Calculated properties

formula & space group & functional & remark & result \\
\hline
TcReBiNaO6 & R3, rhombohedral & DFT (r2SCAN) & - & magnetic moment 0.00 μ_B/atom \\
Al3NiSiN5 & Pbam, orthorhombic & DFT (r2SCAN) & the magnetic order is undecided & largest atomic magnetic moment 1.25 Bohr magnetons; μ0M 0.11 T; absolute value of the spin polarization at EF 99 %; energy change from FM to the most stable non-FM ordering 0.0 meV per magnetic atom \\
MoCu2Te5 & P1, triclinic & r2SCAN+rVV10 & - & D_calc 6.64 g/cc; energy above the lowest-energy combination of other phases 47 meV per atom; energy of cohesion 3.45 eV per atom; density of states at the Fermi level 0.22 per eV per atom \\
Ru2HfTe6 & Pmn21, orthorhombic & r2SCAN+rVV10 & - & magnetic moment 0.00 μ_B/atom \\
PbRuLa3 & P63/mmc, hexagonal & DFT (r2SCAN) & - & formation enthalpy -0.59 eV per atom \\
RuAuF7 & P-1, triclinic & r2SCAN+rVV10 & - & largest atomic magnetic moment 1.49 Bohr magnetons; μ0M 0.00 T; energy change from FM to the most stable non-FM ordering -3 meV per magnetic atom \\
AlCa2Li9NF13 & I4/mmm, tetragonal & DFT (r2SCAN) & - & formation enthalpy -3.27 eV per atom \\
V2In2Te5 & P63mc, hexagonal & r2SCAN+rVV10 & - & magnetic moment 0.44 μ_B/atom \\
LaOsO4 & Cmc21 & hybrid DFT (HSE06) & - & magnetic moment 0.00 μ_B/atom \\
CsSrI3 & Pnma & DFT (r2SCAN) & - & bulk modulus 11 GPa \\
Zr2OSe3 & P21/m, monoclinic & r2SCAN+rVV10 & - & D_calc 5.97 g/cc; energy above the lowest-energy combination of other phases 129 meV per atom; energy of cohesion 5.82 eV per atom \\
Al2MoTi5 & I4/mmm, tetragonal & a learned potential & - & ΔE from this crystal to the lowest-energy alternative found by structure search (both optimized with a machine-learned interatomic potential) -39 meV per atom \\